First-principles data

When a manganese-for-zirconium substitution in monoclinic zirconium(IV) oxide (#14) (charge -2, spin 5/2, about C1 symmetry, nucleus: O with 2 Zr at 1.98 to 2.01 Å and 1 Mn at 2.24 Å, 2.24 Å from the atom with the most spin) is calculated with PBEsol on HSE06 geometries, the ¹⁷O hyperfine coupling (A_xx + A_yy + A_zz)/3 is -7.05 MHz, the anisotropic ¹⁷O hyperfine coupling constant b (A∥ = a + 2b) is -1.40 MHz, the nuclear quadrupole coupling constant of ¹⁷O is 0.47 MHz and the net spin within the atom's Voronoi cell is 0.053 electrons.
We ran r2SCAN on HSE06 geometries on hydrogen in an interstitial position complexed with a titanium-for-hafnium substitution in HfZrO4 (hafnium zirconate) (#7) (polar orthorhombic phase, Hf and Zr in alternate (001) planes, charge -2, spin 1/2, about C1 symmetry, nucleus: O with 2 Zr at 2.10 to 2.22 Å, 1 Ti at 2.14 Å and 1 Hf at 2.25 Å, 2.14 Å from the atom with the most spin) (remark: in a test radical the isotropic part was over 25% off the all-electron value) and found that its ¹⁷O hyperfine coupling (A_xx + A_yy + A_zz)/3 is 1.66 MHz and its anisotropic ¹⁷O hyperfine coupling constant b (A∥ = a + 2b) is -1.25 MHz.
We ran PBEsol on HSE06 geometries on sodium in an interstitial position complexed with an aluminum-for-silicon substitution in α-quartz silicon(IV) oxide (charge +1, spin 1/2, about C1 symmetry, nucleus: O with 1 Si at 1.61 Å and 1 Al at 1.72 Å, 2.52 Å from the atom with the most spin) (remark: HSE06, which gave the structure, may spread the hole too far) and found that its ¹⁷O hyperfine coupling (A_xx + A_yy + A_zz)/3 is -9.12 MHz, its anisotropic ¹⁷O hyperfine coupling constant b (A∥ = a + 2b) is -38.7 MHz, its nuclear quadrupole coupling constant of ¹⁷O is 4.41 MHz and its net spin within the atom's Voronoi cell is 0.249 electrons.
When a silicon-for-aluminum substitution complexed with a calcium-for-aluminum substitution in α-aluminum(III) oxide (charge -1, spin 1/2, about C1 symmetry, nucleus: O with 3 Al at 1.79 to 1.93 Å, 2.29 Å from the atom with the most spin) is calculated with DD-PBE0 on HSE06 geometries (remark: this charge is never the stable one), the ¹⁷O hyperfine coupling (A_xx + A_yy + A_zz)/3 is -128 MHz, the anisotropic ¹⁷O hyperfine coupling constant b (A∥ = a + 2b) is -15.6 MHz, the nuclear quadrupole coupling constant of ¹⁷O is 2.54 MHz and the net spin within the atom's Voronoi cell is 0.109 electrons.
We ran DD-PBE0 on HSE06 geometries on Hf on Mg's site in MgO (Fm-3m) (charge 0, spin 1, about C2h symmetry, nucleus: O with 5 Mg at 2.02 to 2.18 Å and 1 Hf at 2.22 Å, 2.22 Å from the atom with the most spin, mean of 2 alike) and found that its ¹⁷O hyperfine coupling (A_xx + A_yy + A_zz)/3 is -6.64 MHz, its anisotropic ¹⁷O hyperfine coupling constant b (A∥ = a + 2b) is 2.61 MHz, its nuclear quadrupole coupling constant of ¹⁷O is 0.51 MHz and its net spin within the atom's Voronoi cell is 0.094 electrons.
When copper in an interstitial position complexed with a lutetium-for-hafnium substitution in monoclinic hafnium(IV) oxide (#14) (charge -1, spin 1/2, about C1 symmetry, nucleus: O with 4 Hf at 2.08 to 2.30 Å and 1 Cu at 2.22 Å, 2.22 Å from the atom with the most spin) is calculated with HSE06 hybrid DFT (remark: this charge is never the stable one), the ¹⁷O hyperfine coupling (A_xx + A_yy + A_zz)/3 is -50.2 MHz, the anisotropic ¹⁷O hyperfine coupling constant b (A∥ = a + 2b) is -10.0 MHz, the nuclear quadrupole coupling constant of ¹⁷O is 1.21 MHz, the quadrupolar asymmetry parameter η_Q is 0.15, the net spin within the atom's Voronoi cell is 0.073 electrons and the s contribution to the site's PAW-sphere spin magnetisation is 0.006 electrons.
When a zinc-for-gallium substitution complexed with a nitrogen-for-oxygen substitution in beta-gallium sesquioxide (charge +2, spin 1, on the Ga site with 4 O at a mean 1.84 Å and the O site with 3 Ga at a mean 1.91 Å, about C1 symmetry, nucleus: O with 1 N at 1.27 Å and 1 Ga at 2.05 Å, 1.27 Å from the atom with the most spin) is calculated with HSE06 hybrid DFT (remark: the ground state is unsure), the ¹⁷O hyperfine coupling (A_xx + A_yy + A_zz)/3 is -21.6 MHz, the anisotropic ¹⁷O hyperfine coupling constant b (A∥ = a + 2b) is 19.4 MHz, the nuclear quadrupole coupling constant of ¹⁷O is -8.49 MHz, the quadrupolar asymmetry parameter η_Q is 0.41, the net spin within the atom's Voronoi cell is 0.428 electrons and the s contribution to the site's PAW-sphere spin magnetisation is 0.007 electrons.
When F on O's site next to Y on Ti's site in anatase TiO2 (I41/amd) (charge +1, spin 1/2, about C2v symmetry, nucleus: O with 2 Ti at 2.13 to 2.14 Å and 1 Y at 2.33 Å, with the most spin) is calculated with r2SCAN on HSE06 geometries (remark: a lower, rearranged state exists; in a test radical the isotropic part was over 25% off the all-electron value), the ¹⁷O hyperfine coupling (A_xx + A_yy + A_zz)/3 is -98.4 MHz and the anisotropic ¹⁷O hyperfine coupling constant b (A∥ = a + 2b) is -124 MHz.
When N on O's site next to N on O's site in hexagonal La2O3 (P-3m1) (charge +3, spin 1/2, on the O site with 4 La at a mean 2.39 Å and the O site with 4 La at a mean 2.39 Å, about Ci symmetry, nucleus: O with 6 La at 2.55 to 2.92 Å, 3.29 Å from the atom with the most spin, mean of 4 alike) is calculated with HSE06 hybrid DFT, the ¹⁷O hyperfine coupling (A_xx + A_yy + A_zz)/3 is -1.59 MHz, the anisotropic ¹⁷O hyperfine coupling constant b (A∥ = a + 2b) is -1.43 MHz, the nuclear quadrupole coupling constant of ¹⁷O is -0.91 MHz, the quadrupolar asymmetry parameter η_Q is 0.46, the net spin within the atom's Voronoi cell is 0.009 electrons and the PAW-sphere p spin population of the atom is 0.006 electrons.
When F on O's site next to Hf on Y's site in cubic Y2O3 (Ia-3) (charge -2, spin 1, on the Y site with 6 O at a mean 2.28 Å, about C1 symmetry, nucleus: O with 4 Y at 2.21 to 2.32 Å, 2.23 Å from the atom with the most spin) is calculated with PBEsol on HSE06 geometries, the ¹⁷O hyperfine coupling (A_xx + A_yy + A_zz)/3 is -5.88 MHz, the anisotropic ¹⁷O hyperfine coupling constant b (A∥ = a + 2b) is -1.56 MHz, the nuclear quadrupole coupling constant of ¹⁷O is 0.90 MHz and the net spin within the atom's Voronoi cell is 0.062 electrons.
When a nitrogen-for-oxygen substitution complexed with an aluminum-for-silicon substitution in tetragonal HfSiO4 (hafnium(IV) silicate) (#141) (charge +1, spin 1/2, about C1 symmetry, nucleus: O with 1 Si at 1.63 Å and 2 Hf at 2.16 to 2.29 Å, 2.65 Å from the atom with the most spin) is calculated with PBEsol on HSE06 geometries (remark: this charge is never the stable one), the ¹⁷O hyperfine coupling (A_xx + A_yy + A_zz)/3 is -3.44 MHz, the anisotropic ¹⁷O hyperfine coupling constant b (A∥ = a + 2b) is -3.44 MHz, the nuclear quadrupole coupling constant of ¹⁷O is 2.88 MHz and the net spin within the atom's Voronoi cell is 0.021 electrons.
We ran HSE06 hybrid DFT on a gallium-for-indium substitution complexed with an aluminum-for-indium substitution in bixbyite diindium trioxide (charge +1, spin 1/2, on the In site with 6 O at a mean 2.18 Å and the In site with 6 O at a mean 2.19 Å, about C1 symmetry, nucleus: O with 4 In at 2.12 to 2.27 Å, 2.71 Å from the atom with the most spin) and found that its ¹⁷O hyperfine coupling (A_xx + A_yy + A_zz)/3 is -8.11 MHz, its anisotropic ¹⁷O hyperfine coupling constant b (A∥ = a + 2b) is -10.5 MHz, its nuclear quadrupole coupling constant of ¹⁷O is -1.43 MHz, its quadrupolar asymmetry parameter η_Q is 0.66, its net spin within the atom's Voronoi cell is 0.057 electrons and its s contribution to the site's PAW-sphere spin magnetisation is 0.002 electrons.